Computed values

| Compound | Space group | Case | Theory | Mean atomic volume [A^3/atom] |
|---|---|---|---|---|
| cubic GaNbF₃ | Pm3̄m, no. 221 | - | SCAN | 15.4 |
| tetragonal Sb₃Ga₂N₅ | I4̄m2, no. 119 | - | SevenNet-l3i5 (machine-learned potential) | 15.7 |
| monoclinic Ta₆ZrC₇ | C2/m, no. 12 | - | DFT-PBEsol | 11.2 |
| Pt3Pd2In | Fddd | at 10 GPa | MACE-MPA-0 (machine-learned potential) | 15.4 |